PBE0-D3(BJ) on r2SCAN+rVV10 geometries gives the reaction Al-O + H2 → Al-H + H-O of one molecule with one Al-O bond in amorphous LaAlO3 (at one 1.81 Å bond picked as typical, with the attacked Al bonded to 5 O, and the leaving O to 2 Al and 1 La at angles of 114° and 125° to the bond) (remark: a learned potential made the glass) a calculated gap of the cell at Γ (before the molecule comes) of 6.04 eV and a calculated gap of the cell at Γ (with the molecule beside it, before it reacts) of 6.08 eV.
r2SCAN ΔSCF gives Ga on As's site next to a vacancy of As in zinc-blende GaAs (space group F-43m) (charge +1, atom: Ga with 3 Ga at 2.42 to 2.48 Å, part of the defect) (remark: such values missed their lab check, which had only other elements; one k-point can split like atoms by about 0.3 eV) an initial-state part of the Ga 2p shift (relative to the perfect crystal) of -0.20 eV.
DD-PBE0 on HSE06 geometries gives the Se_N defect in β-silicon nitride (charge +2, spin 1/2, on the N site with 3 Si at a mean 1.73 Å, about C3h symmetry, nucleus: Si with 4 N at 1.72 to 1.78 Å, 3.39 Å from the atom with the most spin, mean of 6 alike) (remark: the isotropic part lacks core polarization) an isotropic ²⁹Si hyperfine coupling a of 6.35 MHz and an axial ²⁹Si hyperfine coupling b (A∥ = a + 2b) of -0.46 MHz.
HSE06 on r2SCAN+rVV10 geometries gives 2H-stacked MoS2 (P63/mmc) in which antimony substitutes for 2.08% of the sulfur atoms (impurity density 7.7×10²⁰ cm⁻³) (layered bulk, neutral dopants in a periodic supercell, undoped r2SCAN+rVV10 lattice parameters, without SOC) (remark: not checked against measurements; its carriers are neither clearly free nor bound) a shift of the valence band edge on doping (aligned at the host's cores) of 0.123 eV, a spectral weight kept by the valence band edge of 96 %, a share of the valence band edge on Sb of 2.9 %, a shift of the conduction band edge on doping (aligned at the host's cores) of 0.003 eV, a spectral weight kept by the conduction band edge of 97 % and a share of the conduction band edge on Sb of 1.0 %.
r2SCAN gives Ge segregant at the Ti-terminated Ir(111)/TiN(111) coincidence interface (substituting on the most open Ir site, one solute atom per 1.02 nm², matched at 16:13 surface cells, rotated by 13.9°, TiN strained by 0.8% and 0.8%) (remark: not checked against measurements; an idealized interface, with no sites tried inside the TiN) a segregation energy from a substitutional site in bulk Ir (negative if bound) of 0.06 eV.
ωB97M-V/SMD//B3LYP-D4 gives aqueous Si–N cleavage of the Si(NH2)(OH)2-NHSiH3 cluster model of SiN_x with water as the reactant and NH3 as the promoter (plus 3 explicit H2O, etchant conc. 1 M, proceeding associatively) (remark: this method missed its lab check) an electronic energy of the third intermediate relative to the separated reactants (adduct) of -42.0 kJ/mol, an electronic energy of the fourth transition state relative to the separated reactants (H transfer) of -32.7 kJ/mol, an electronic energy of the fourth intermediate relative to the separated reactants (adduct) of -55.9 kJ/mol, an electronic energy of the fifth transition state relative to the separated reactants (Si-N breaks) of -52.8 kJ/mol and an electronic energy of the product complex relative to the separated reactants of -70.2 kJ/mol.
LAK on r2SCAN geometries predicts that ZnTe:Cu (F-43m, N_Cu = 5.6×10²⁰ cm⁻³, 3.12% of Zn sites) (periodically repeated neutral impurity, at the pure host's r2SCAN+rVV10 lattice constants, SOC not included) (remark: not checked against measurements) has an energy of the conduction valley at L relative to the band edge (undoped host) of 0.255 eV and a change on doping in the energy of the conduction valley at L relative to the band edge of 0.002 eV.
all-electron r2SCAN ΔSCF on r2SCAN+rVV10 geometries gives an F atom (bonded to Nb; F-Nb 1.87 Å; one of 2 alike) of gaseous niobium pentafluoride (NbF5) (isolated gas-phase molecule) (remark: its lab check passed, but lacked some of these elements) a core-level F 1s binding-energy shift (relative to F bonded to H in gaseous HF) of -1.85 eV.
DD-r2SCAN + one-dimensional multiphonon theory with HSE06 coupling predicts that P_Ge-P_Ge in Ge (germanium) (net spin moment: 0 μB for charge +2, 1 μB for charge +1) (remark: the pair isn't bound at some charges; other routes probably dominate; such values missed their lab check badly, and real capture can be far faster) has a direct multiphonon capture cross-section at 300 K (hole capture at charge +1) of 4.3e-23 cm².
PBEsol on rescaled r2SCAN geometries gives a pair of substitutional silicon (replacing ruthenium) and interstitial oxygen atoms in hexagonal Ru (ruthenium metal) (space group P63/mmc, no. 194) (supercell of 96 sites, pair distance 2.94 Å, 3 shared host neighbours, O with 4 neighbouring Ru) (remark: not checked against measurements) a binding energy (positive if they attract) of -0.202 eV.
harmonic transition-state theory on RPBE//rev-vdW-DF2 gives the H-transfer step from adsorbed BHCl2 to the Rh(100) surface, BHCl2* → BCl2* + H* (remark: the saddle is mainly another motion than the bond's breaking; further bonds break past the saddle) a log10 of the forward rate constant in s⁻¹ (200 °C) of 12.7, a log10 of the forward rate constant in s⁻¹ (300 °C) of 12.7, a log10 of the forward rate constant in s⁻¹ (400 °C) of 12.7, a log10 of the backward rate constant in s⁻¹ (300 °C, per site at unit coverages) of 10.1 and a log10 of the reaction probability per collision from the gas (300 °C) of 0.0.
LAK on r2SCAN geometries gives a metal with a share of the trapped electrons at an O vacancy holding one H (charge -1; with two electrons trapped on metals) in amorphous phase of In-Ga-Zn-O with 4:1:1 cation stoichiometry (remark: such values missed their lab check; a learned potential made the glass; most sites may ionize in a larger cell; some sites aren't minima in HSE06; some sites include a lasting rearrangement of the glass; most sites are probably less stable than at charge +1) a size of the quadrupole coupling C_Q of ⁷¹Ga (mean over 9 sites where that is Ga) of 16.7 MHz, a size of the quadrupole coupling C_Q of ⁷¹Ga (lowest of 9 sites where that is Ga) of 9.7 MHz, a size of the quadrupole coupling C_Q of ⁷¹Ga (highest of 9 sites where that is Ga) of 27.0 MHz and a scatter (1σ) of the size of the quadrupole coupling C_Q of ⁷¹Ga (over 9 sites where that is Ga) of 5.8 MHz.
r2SCAN on HSE06 geometries gives La_Al-Ga_Al in α-aluminum oxide (charge +2, spin 1, about C1 symmetry, nucleus: O with 3 Al at 1.86 to 1.95 Å, 1 O at 2.11 Å and 1 La at 2.23 Å, 5.31 Å from the atom with the most spin) (remark: in a test radical the isotropic part was over 25% off the all-electron value) an isotropic ¹⁷O hyperfine coupling a of -38.8 MHz and an axial ¹⁷O hyperfine coupling b (A∥ = a + 2b) of -27.1 MHz.
RPBE on r2SCAN geometries gives an additional tin atom in the amorphous W36Si14N50 matrix (relaxed from the largest voids, site-averaged) (remark: not checked against measurements; a learned potential made the glass; an estimate, as the glass settled further at some sites) a solution energy (against bulk Sn) of 1.28 eV.
PBE0-D3(BJ) on r2SCAN+rVV10 geometries predicts that the reaction Al-O + HF → Al-F + H-O of one molecule with one Al-O bond in vitreous MgAl2O4 (for one 1.84 Å Al–O bond chosen for a low-energy transition state, attacked Al bonded to 5 O, leaving O bonded to 2 Al and 1 Mg at 94° and 141° to that bond) (remark: barely checked against measurements; a learned potential made the glass; probably about 0.2 eV too low, to judge by coupled cluster on molecules; the search is unsure in glasses with a metal; the attacked bond doesn't fully break) has a transition-state energy (relative to the free gas and the empty glass) of -0.17 eV and an activation barrier (from the molecule's lowest state beside the bond) of 0.27 eV.
r2SCAN predicts that an H atom (neighbours Ga at 1.66 Å (which has 4 O), In at 2.10 Å (6 O); nearest O at 2.53 and 2.60 Å) at an O vacancy holding one H (charge 0; as H on metal; the missing O was bonded to 2 In and 2 Ga; nearest metals Ga at 1.7 Å, Ga at 2.3 Å, In at 2.4 Å, In at 2.6 Å and Ga at 3.6 Å) in amorphous In-Ga oxide (In:Ga = 1:2) (remark: not checked against measurements; a learned potential made the glass; it may ionize in a larger cell; this form is never the stable one in HSE06) has an isotropic ¹H hyperfine coupling of 9.9 MHz, a principal ¹H hyperfine value (smallest in size) of 9.1 MHz, a principal ¹H hyperfine value (middle in size) of 9.3 MHz and a principal ¹H hyperfine value (largest in size) of 11.2 MHz.